DFT results

Formula; Case; Theory; Remark; Result
c-boron nitride; pair made of a Si dopant on a B site and the B vacancy, Cs-symmetric defect, net charge -1; r²SCAN; -; "minimum Si-N bond distance at the defect site 1.612 Å; total spin moment m_spin 1 μ_B"
low-cristobalite SiO2 (101) facet terminated by single silanols at 4.9/nm²; "Si atom (in C4H12NO3Si; bonded to N and 2 C, and to O of the surface) of the adsorbed product of the step O-SiMe2(NMe2)* + O3 → O-SiMe(NMe2)(CH2-OOOH)* (earlier: SiMe2(NMe2)2 binds at O-H and loses NMe2 as HNMe2), adsorption density 0.61 nm⁻²"; r2SCAN+rVV10; the product may have lower forms; "Si–N bond length 1.74 Å; distance from Si to its nearest bonded C neighbour 1.85 Å; d_max(Si–C) 1.89 Å; Si(adsorbate)-O(surface) bond distance 1.63 Å; z coordinate relative to the highest non-hydrogen atom of the slab without adsorbate 1.6 Å"
amorphous HfO2 surface with OH at an areal density of 6.7 nm⁻²; Si atom (bonded to N and 3 C) of intact adsorbed trimethyl(pyrrolidino)silane, adsorption density 0.84 nm⁻²; r2SCAN+rVV10; one small patch, and a learned potential made the glass; "Si–N bond length 1.81 Å; distance from Si to its nearest bonded C neighbour 1.86 Å; d_max(Si–C) 1.88 Å; z coordinate relative to the highest non-hydrogen atom of the slab without adsorbate 0.4 Å"
bare RuAl(110); "Si atom (bonded to N and 3 C; one of 2 alike) of intact adsorbed SiMe3(NHSiMe3), coverage 1.00 per nm²"; r2SCAN+rVV10; at best metastable, as a reacted form is lower; "Si–N bond length 1.73 Å; distance from Si to its nearest bonded C neighbour 1.86 Å; d_max(Si–C) 1.88 Å; z coordinate relative to the highest non-hydrogen atom of the slab without adsorbate 4.1 Å"